When a neutral astatine-site vacancy (V_At) (site 3 of 4) in CdAt3 in C2 (32-atom supercell, Cd-rich conditions) is calculated with DFT-r2SCAN, the formation enthalpy is 1.54 eV.
We ran DFT-r2SCAN on a neutral tungsten-site vacancy (v_W) (next to 1 Ge and 9 Si) in W4VGe2Si8 in Fmm2 (supercell of 45 atoms) and found that its N(E) within ~0.4 eV of EF is 0.250 states/eV per atom.
When WLuN3 in R3c is calculated with TM, the theoretical VBM–CBM gap is 1.66 eV.
We ran PET-OMat-S (machine-learned potential) on neutral interstitial copper (Cu_i) in IrLiNa2Cl6 in R3 (40-atom supercell, referenced to the pure elements) and found that its formation enthalpy is 0.91 eV.
When MgYCu2 in Fm-3m is calculated with DFT-HSE06 (remark: doubtful: it includes the strain energy of another functional's geometry), the formation energy from the elements is -0.20 eV/atom.
When a substitutional bismuth impurity at the tin site (Bi_Sn) in Sn4MoNb in I4/mcm (1-in-16 replacement) is calculated with DFT-HSE06, the N(E) within ~0.4 eV of EF is 0.435 states/eV per atom.
When ZrS2 (zirconium disulfide) in R-3m is calculated with r2SCAN+D3(BJ), the V/N is 23.0 Å³ per atom.
When a substitutional indium impurity at the zinc site (In_Zn) in ZnCuPdLa in R3m (1-in-8 replacement) is calculated with r2SCAN+SOC (remark: doubtful: it includes the strain energy of another functional's geometry), the energy of substitution is -0.04 eV.
When a neutral Sc interstitial in Sc7NiCl12 in R-3 (40-atom cell) is calculated with DFT-r2SCAN, the largest displacement of a host atom is 0.209 Å.
We ran HSEsol on Mg2RhAu in Fm-3m and found that its N(E) within ~0.4 eV of EF is 0.318 states/eV per atom.
When a neutral Hf-on-Zn antisite (site 1 of 3) in HfPd6Zn5 in Cmmm (36-atom cell, from the pure elements) is calculated with DFT-r2SCAN, the formation enthalpy is 0.36 eV.
When a substitutional molybdenum impurity at the niobium site (Mo_Nb) in Li3NbO4 (lithium orthoniobate) in I-43m (1-in-4 replacement) is calculated with DFT-r2SCAN, the theoretical largest energy gap near the Fermi level is 3.284 eV and the theoretical gap between the highest occupied and lowest unoccupied levels is 0.000 eV.
When BaCa2LaAg4 in R-3m is calculated with DFT-r2SCAN, the a-axis length is 5.384 Å and the lattice parameter c is 26.86 Å.
When Ti substituting for Hf (15-fold site) in Hf5AlSn2 in C2/c (1 in 20) is calculated with DFT-HSE06, the energy of substitution is 0.30 eV.
We ran MGGAC on ZnCa2NSb in P4/mmm and found that its N(E) within ~0.4 eV of EF is 0.086 states/eV per atom.
We ran DFT-PBEsol on the (100) surface plane of V3Sc2O8 in C2/m (14.9 Å slab) and found that its E_vac − EF is 1.81 eV.